1. an O vacancy near the interface of amorphous HfO2 on amorphous In2O3, 0.6 Å into the amorphous In2O3 from interface 1, at a site bonded to 1 Hf + 2 In: HSE06 (remark: one site in one model; one charge is only metastable; the glass itself may hold the carrier; a lower state of another sort isn't counted; a lower structure may be missing; this method missed its lab check) transition level above valence band of amorphous In2O3 (+2/+1) 2.83 eV, transition level below conduction band of amorphous In2O3 (+2/+1) -0.79 eV, transition level above valence band of amorphous HfO2 (+2/+1) 3.12 eV, transition level below conduction band of amorphous HfO2 (+2/+1) 2.44 eV, transition level above valence band of amorphous In2O3 (+2/0) 2.36 eV, transition level below conduction band of amorphous In2O3 (+2/0) -0.32 eV